{"compound": "magnesium monoxide", "system": "Bi_Mg center", "method": "DD-RSH-CAM", "remark": "spin-orbit coupling matters here, and is left out; a charge may not be stable; the host's gap may be too wide", "acceptor level (0/−1) above Ev [eV]": 7.55, "acceptor level (0/−1) below Ec [eV]": 0.97}
{"compound": "otherwise H-terminated Si(001)-(2×1)", "system": "reaction C2H4(g) → C2H4* (addition to dangling bonds; one C atom bonds to each site) at the two atoms of one dimer (bare Ge and bare Ge), 2.36 nm² cell", "method": "ωB97M-V//r2SCAN+rVV10 with a CCSD(T) cluster correction", "remark": "not checked against measurements", "E_ads of the unreacted molecule (negative = bound) [eV]": -0.63, "overall reaction energy, from the separated reactants to the product [eV]": -1.58}
{"compound": "a-CuAl2", "system": "melt-quenched, atoms at rest", "method": "LDA + Kubo-Greenwood on PBEsol geometries", "remark": "the same calculation in r2SCAN missed its lab check on glasses; a learned potential made the glass", "residual resistivity [μΩ-cm]": 34.1}
{"compound": "non-crystalline In–Ga–Zn oxide with [In]:[Ga]:[Zn] = 4:2:3", "system": "O atom (bonded to 1 In and 2 Ga; 2.76 Å from the defect) at interstitial H (charge -1; as a hydroxyl; nearest metals Ga at 2.2 Å, Zn at 2.2 Å, Ga at 2.5 Å, Zn at 2.6 Å and In at 3.1 Å)", "method": "r²SCAN", "remark": "not checked against measurements; a learned potential made the glass; metals trap two of the electrons, and in HSE06 such forms are almost never as stable as charge +1; includes a lasting rearrangement of the glass; without the cell's charged background, about 0.2 eV higher per unit of positive charge; with the core hole its sign may differ", "ΔEB(O 1s, initial state) with respect to the pristine-film O average [eV]": 0.40, "initial-state O 1s core-level shift (CLS) from the same atom's binding energy in the pristine structure [eV]": 0.12}